DFT results

According to DFT (PBE), cubic Ag1 Nb6 Pt1 (Pm-3) has an enthalpy of formation of -0.12 eV/atom.
At the r2SCAN+rVV10 level, rhombohedral B2 Cd3 O6 (R-3c) shows a theoretical density of 6.17 g/cm³, an E_hull (compound itself excluded from the hull) of 49 meV per atom and a cohesive energy per atom of 4.97 eV/atom.